First-principles data

Formula  Symmetry  System  Theory  Lowest optical phonon at the zone centre (negative if imaginary) [cm⁻¹]
cubic SrSi2  -  -1.5% equibiaxial strain in (111)  r2SCAN  68.43
trigonal Cd2SrAs2  P-3m1, no. 164  ε_[1-100] = +1%, uniaxial  PET-MAD-S 1.6 (machine-learned potential)  60.94
monoclinic WHfO4  P21, no. 4  -  PET-MAD-S 1.6 (machine-learned potential)  114.2
hexagonal CuCsI3  P63/mmc, no. 194  -  PET-OMat-S (machine-learned potential)  -37.88